Compound & System & Theory & Remark & Shortest bond from adsorbate S to surface Zr [Å] & Shortest hydrogen bond (S-H···O, from the adsorbate's H to the acceptor) [Å] & Largest change in S-H bond length on adsorption [Å] \\
\hline
BuSH adsorbed on bare monoclinic ZrO2(-111) & coverage 0.75 per nm², intact & r2SCAN+rVV10 & at best metastable, as a reacted form is lower in r2SCAN+rVV10 & 2.82 & 1.91 & 0.028 \\